Simulation summary

According to DFT-r2SCAN, IrBa in R-3m, no. 166 has an average DOS within approximately ±0.2 eV of the Fermi level of 1.333 states/eV per atom and a mean Fermi velocity ⟨vF⟩ of 2.837 10⁵ m/s.
According to DFT-HSE06, Nb4Ti in C2/m, no. 12 (+0.8% uniaxial deformation along [100]) has an average DOS within approximately ±0.2 eV of the Fermi level of 1.010 states/eV per atom, an E_strain of 0.492 meV/atom and a σ (uniaxial, tension positive) of 1.280 GPa.
At the DFT-HSE06 level, HgZn3MnZr in R3m, no. 160 (+1.6% uniaxial deformation along [0001]) shows an average DOS within approximately ±0.2 eV of the Fermi level of 0.494 states/eV per atom, a spin polarization ratio near the Fermi energy of -25.70 % and a largest local magnetic moment (spin contribution) of 4.058 Bohr magnetons.
According to DFT-r2SCAN, Mg3Lu4Al in P4/mmm (+2.4% biaxial strain in the (001) plane, other dimensions held) has an average DOS within approximately ±0.2 eV of the Fermi level of 0.730 states/eV per atom, an E_strain of 9.721 meV/atom and a mean biaxial stress (tension positive) of 2.567 GPa.
At the DFT-r2SCAN level, ZnMn3Ge2 in P6/mmm, no. 191 (at the lattice parameters of Mn3SnGe2) shows an average DOS within approximately ±0.2 eV of the Fermi level of 0.416 states/eV per atom, a spin polarization ratio near the Fermi energy of -18.16 % and a largest local magnetic moment (spin contribution) of 2.991 Bohr magnetons.
At the DFT-r2SCAN level, Ni2CoNbSi5 in Imm2, no. 44 shows an average DOS within approximately ±0.2 eV of the Fermi level of 0.286 states/eV per atom.
According to DFT-PBEsol, BaPdLiGa in R3m has an average DOS within approximately ±0.2 eV of the Fermi level of 0.762 states/eV per atom, a mean Fermi velocity ⟨vF⟩ of 3.269 10⁵ m/s, a modulus of rigidity (Hill average) of 13.81 GPa, a modulus of elasticity (Hill average) of 37.39 GPa, an elastic stiffness constant C11 of 85.59 GPa and an elastic stiffness constant C12 of 47.65 GPa.
According to HSEsol+SOC, Al2CuNi in Cmme, no. 67 has an average DOS within approximately ±0.2 eV of the Fermi level of 0.225 states/eV per atom.